Simulation summary

With r2SCAN+rVV10, we obtain for SiMe3Cl adsorbed on Si(100)-(2×1), with one Cl on each dimer atom (molecular adsorption, coverage 0.85 nm⁻²) a shortest nonbonded Cl···Cl distance between adsorbate and surface of 3.56 angstrom.